DFT results

Ag8 Bi1 Te6 (R-3, No. 148) was studied in r²SCAN+rVV10, where its crystallographic density D_x equals 7.94 g/cm3, its ΔE vs. competing phases equals 39 meV atom⁻¹, its cohesive energy equals 2.93 eV/atom and its density of states at the Fermi energy equals 0.47 per eV per atom.
Within r²SCAN, O12 Te1 Y6 (R-3, No. 148) is found to have a crystallographic density D_x of 5.49 g/cm3, a ΔE vs. competing phases of -42 meV atom⁻¹ and a cohesive energy of 6.62 eV/atom.
Within r²SCAN+U+rVV10, Cr1 Ni7 O16 (P-3m1, No. 164) is found to have a crystallographic density D_x of 5.11 g/cm3 and a ΔE vs. competing phases of 203 meV atom⁻¹.
Ge1 Ru1 Ti1 (Ima2, No. 46) was studied in GGA-PBEsol, where its crystallographic density D_x equals 8.41 g/cm3, its ΔE vs. competing phases equals 4 meV atom⁻¹ and its density of states at the Fermi energy equals 0.33 per eV per atom.
Ag1 Al1 Li2 (F-43m, No. 216) was studied in r²SCAN, where its crystallographic density D_x equals 4.00 g/cm3, its ΔE vs. competing phases equals -11 meV atom⁻¹, its cohesive energy equals 2.63 eV/atom and its density of states at the Fermi energy equals 0.31 per eV per atom.
Mn16Rh15GaSi16 (Cm) was studied in GGA-PBEsol, where its crystallographic density D_x equals 7.74 g/cm3, its ΔE vs. competing phases equals 108 meV atom⁻¹ and its density of states at the Fermi energy equals 0.58 per eV per atom.
Within GGA-PBEsol, TiTa8W2 (C2/m) is found to have a crystallographic density D_x of 16.41 g/cm3, a ΔE vs. competing phases of 20 meV atom⁻¹ and a density of states at the Fermi energy of 1.14 per eV per atom.
Within r²SCAN, Ac2Cu3 (Cmcm) is found to have a crystallographic density D_x of 8.60 g/cm3, a ΔE vs. competing phases of 7 meV atom⁻¹, a cohesive energy of 3.90 eV/atom and a density of states at the Fermi energy of 0.60 per eV per atom.
Within r²SCAN, Ba3 O8 Sb2 (R-3m, No. 166) is found to have a crystallographic density D_x of 5.69 g/cm3, a ΔE vs. competing phases of 60 meV atom⁻¹ and a cohesive energy of 4.91 eV/atom.
Experimentally, BaH2 (C29, Pnma) has a density of 4.21 g/cm³. BaH2 (Pnma) (no spin) was studied in r²SCAN+rVV10, where its crystallographic density D_x equals 4.25 g/cm3 and its cohesive energy equals 2.96 eV/atom.
Within r²SCAN, Zr16GeSi7 (I422) is found to have a crystallographic density D_x of 6.14 g/cm3, a ΔE vs. competing phases of 0 meV atom⁻¹, a cohesive energy of 6.14 eV/atom and a density of states at the Fermi energy of 0.43 per eV per atom.
Within r²SCAN+rVV10, La2 O7 Pd2 (Fd-3m, No. 227) is found to have a crystallographic density D_x of 6.96 g/cm3, a ΔE vs. competing phases of -34 meV atom⁻¹ and a cohesive energy of 5.46 eV/atom.
Ta3Al (Pm-3n) was studied in r²SCAN, where its crystallographic density D_x equals 13.61 g/cm3, its ΔE vs. competing phases equals 76 meV atom⁻¹, its cohesive energy equals 7.02 eV/atom and its density of states at the Fermi energy equals 1.35 per eV per atom.
When GeAs (C2/m) is measured, the density is 5.37 g/cm³ (SiAs type, directly measured density). monoclinic GeAs (C2/m, No. 12) was studied in r²SCAN+rVV10, where its crystallographic density D_x equals 5.19 g/cm3, its ΔE vs. competing phases equals -12 meV atom⁻¹ and its cohesive energy equals 3.62 eV/atom.
C7 S8 Si1 Y16 (P-1, No. 2) was studied in HSE, where its crystallographic density D_x equals 4.77 g/cm3 and its ΔE vs. competing phases equals 40 meV atom⁻¹.
Bi1 Gd3 O3 (C2/m, No. 12) was studied in r²SCAN, where its crystallographic density D_x equals 8.81 g/cm3, its ΔE vs. competing phases equals 8 meV atom⁻¹ and its cohesive energy equals 6.23 eV/atom.